DFT results

formula; symmetry; system; theory; remark; result; experimental value
Ge3Bi2Se3Te3; #12; -; DFT-HSE06; -; calculated E_g 0.0 eV; -
In2Al2As2SbP; #1; -; MACE-MPA-0 (machine-learned potential); -; average volume per atom 27 Å³/atom; -
hexagonal-diamond Ge; P63/mmc; +1.5% shear strain between [1-100] and [0001]; Tersoff (force field); -; "E(ε) − E(0) 0.851 meV atom⁻¹; shear stress τ 0.803 GPa"; -
ZrCd2; #139; (001) plane strained biaxially by +3%, remaining dimensions unchanged; DFT-PBEsol; doubtful; E(ε) − E(0) 19.29 meV atom⁻¹; -
Ga2O3; #148; -1.2% [0001] uniaxial strain; DFT-PBEsol; -; "cell length a 5.045 Å; lattice constant c 13.74 Å; ρ 6.168 g cm⁻³; mean NN distance 1.915 Å; minimum first-shell coordination distance d_min of O 1.896 Å; longest O bond length in the first coordination shell 2.163 Å"; unstrained Ga2O3 (hexagonal): density 6440 kg/m³
GdCo6Si6; #191; -; PBE+U; -; average volume per atom 12 Å³/atom; -
MgZn4CdO6; #156; -; RPBE; doubtful: it includes the strain energy of another functional's geometry; enthalpy of formation -1.5 eV/atom; -
ScAl2N3; #156; (0001)-plane biaxial strain: -1%; DFT-PBEsol; without LO-TO splitting; highest optical phonon frequency at Γ 775 1/cm; -
CsScBr2Cl; #123; (110)-plane biaxial strain: +1.5%; RPBE; -; "density of electronic states g(E) within roughly 0.2 eV on either side of the Fermi level 0.809 states/eV per atom; E(ε) − E(0) 2.597 meV atom⁻¹; mean in-plane stress (negative in compression) 0.621 GPa"; -
Co3Ni2Si10; #12; +1% [001] uniaxial strain; DFT-PBE; -; "density of electronic states g(E) within roughly 0.4 eV on either side of the Fermi level 0.235 states/eV per atom; E(ε) − E(0) 1.092 meV atom⁻¹; applied uniaxial stress (σ > 0 for tension) 2.478 GPa"; -
PtAgGa4; #123; -; DFT (LDA); -; calculated E_g 0.0 eV; -
Zn2SnGeO6; #12; -; DFT-PBE; -; effective mass of electrons 0.22 m₀; -